{"formula": "monoclinic RaIn4Se7", "sg": "Pc", "case": "temperature: 150", "xc": "Boltzmann equation in r²SCAN", "mean lattice thermal conductivity at 150 K by the Boltzmann equation in r2SCAN [W/(m K)]": 0.40, "lattice thermal conductivity in its worst direction at 150 K by the Boltzmann equation in r2SCAN [W/(m K)]": 0.32, "ratio of the best direction's lattice thermal conductivity to the worst's at 150 K by the Boltzmann equation in r2SCAN": 1.52, "mean width of the phonons, as a share of their frequency, at 150 K by the Boltzmann equation in r2SCAN [%]": 2.41, "share of the lattice thermal conductivity that is tunnelling between modes at 150 K by the Boltzmann equation in r2SCAN [%]": 23.22}